First-principles data

- tetragonal molybdenum disilicide (MoSi$_2$) (I4/mmm, no. 139), decohesion at a (001) layer of interstitial carbon atoms, C11b structure, C sheet of 2.44 nm⁻² or 1 per 4 primitive surface cells, uncharged cell, fracture plane between atomic layers spaced 1.33 Å, Si outermost on each face: DFT-r2SCAN decohesion stress at 2.2 Å opening without atomic relaxation 3.32 GPa